formula & symmetry & system & theory & result \\
\hline
Al$_2$BiGaO$_6$ & R3 & (1+1) SL & HSE06 hybrid DFT & calculated VBM–CBM gap 3.83 eV \\
Sr2Ag2PBi & P3m1 & - & r2SCAN meta-GGA & electronic density of states near the Fermi level (within about 0.4 eV) 0.079 states/eV per atom \\